First-principles data

| Formula | Symmetry | Method | Remark | E_mix (ref. Bi₂MnFeO₆ and Sb₂MnFeO₆, both R3) [meV/atom] |
|---|---|---|---|---|
| BiSbMnFeO6 | R3 | PBEsol | doubtful: the cell and its end members may not have kept one structure | -1.904 |